Computed values

clean TiN(100) surface, reaction CH3O3S* + H2 → MeSO3H + H* at a full inhibitor layer of methanesulfonic acid (bound by MeSO3H → CH3SO3* + ½ H2; 5.6 per nm²), in-plane cell area 1.78 nm² by optB88-vdW//r²SCAN+rVV10 (remark: r2SCAN+rVV10 missed its lab check on layers' densities and losses) => activation barrier (from the adsorbed state) 2.69 eV, transition-state energy (relative to the separated reactants) 2.61 eV, reaction energy (from the separated reactants to the adsorbed products) 2.11 eV, reaction energy (from the separated reactants to the separated products) 3.29 eV, desorption energy of the gaseous product 1.18 eV
hydroxylated m-HfO2(-111) (2.3 terminal OH/nm², 2.3 bridging OH/nm²), reaction Ru(dmbd)(CO)3 → RuC9H10O3* (in which the surface's O-H bond parts; Ru(dmbd)(CO)3 = tricarbonyl(2,3-dimethylbutadiene)ruthenium), in-plane cell area 1.31 nm² by rev-vdW-DF2//r²SCAN+rVV10 (remark: r2SCAN+rVV10 missed its lab check on barriers) => activation barrier (from the adsorbed state) 0.76 eV, transition-state energy (relative to the separated reactants) -0.04 eV
methylated amorphous SiO2 as a model for SiOCH, with 2.8 Si–CH3 nm⁻² and 1.4 OH nm⁻², reaction O-H* + Mn(EtCp)2 → O-Mn(EtCp)* + EtCpH (Mn(EtCp)2 = bis(ethylcyclopentadienyl)manganese), in-plane cell area 1.45 nm² by HSE06-D3(BJ)//r²SCAN+rVV10 (remark: r2SCAN+rVV10 missed its lab check on barriers; includes a change of spin, on which the methods differ by about 1 eV; one patch of a glass that a learned potential made; the slab may have a lower form) => activation barrier (from the adsorbed state) -0.06 eV